According to r2SCAN+rVV10, zinc blende GaN (stress-free) has an effective coordination number (ECN) of Ga of 4.0, an average bond length of Ga of 1.944 Å, an effective coordination number (ECN) of N of 4.0 and an average bond length of N of 1.944 Å.